First-principles data

1. Ba$_3$Sc$_2$O$_6$ [I4/mmm], (001) facet: r²SCAN ionization energy 4.02 eV
2. Ag$_4$SnSe$_5$ [P2$_1$/c], (001) facet: r2SCAN+rVV10 ionization energy 5.75 eV